Simulation summary

Ba6Sr4Mg2Ga2OsTa2W3O30 (Immm)
functional: r2SCAN+U
shear modulus: 88 GPa
Young's modulus of elasticity: 223 GPa

ZnHf2Zr3Ta2O16 (P1)
functional: r2SCAN
shear modulus: 87 GPa
Young's modulus of elasticity: 227 GPa

Tl9BiTe6 (I4/m)
functional: r2SCAN+rVV10
shear modulus: 16 GPa
Young's modulus of elasticity: 41 GPa

CsKHgGeTe₄ (C2/c)
functional: r2SCAN+rVV10
shear modulus: 5 GPa
Young's modulus of elasticity: 13 GPa

Cd2TeI2 (R-3m)
functional: r2SCAN+D4
shear modulus: 12 GPa
Young's modulus of elasticity: 30 GPa

Ni₂O₃ (R3̄c)
functional: r2SCAN+U
shear modulus: 82 GPa
Young's modulus of elasticity: 216 GPa

ScTe (Fm3̄m)
functional: r2SCAN
shear modulus: 32 GPa
Young's modulus of elasticity: 83 GPa

LiSc₂O₃ (Cmmm)
functional: r2SCAN
shear modulus: 119 GPa
Young's modulus of elasticity: 292 GPa

Co₄PtGa₅ (R3̄m)
functional: r2SCAN
shear modulus: 72 GPa
Young's modulus of elasticity: 191 GPa

Al₇Sn₂GeSiSb₇ (P3m1)
functional: r2SCAN+rVV10
shear modulus: 33 GPa
Young's modulus of elasticity: 83 GPa

Sc₂Ir₅InB₂ (P4/mbm)
functional: r2SCAN
shear modulus: 106 GPa
Young's modulus of elasticity: 276 GPa

alpha-Bi₂Ti₄O₁₁
functional: r2SCAN
shear modulus: 68 GPa
Young's modulus of elasticity: 172 GPa

Sr₄RuO₆ (R3̄c)
functional: r2SCAN
shear modulus: 56 GPa
Young's modulus of elasticity: 143 GPa

MgHf₂N₃ (Pnma)
functional: r2SCAN
shear modulus: 183 GPa
Young's modulus of elasticity: 439 GPa

Ca₂Lu₂TaN₅ (C2)
functional: r2SCAN
shear modulus: 112 GPa
Young's modulus of elasticity: 266 GPa

CmFeB (P4/nmm)
functional: r2SCAN
shear modulus: 30 GPa
Young's modulus of elasticity: 78 GPa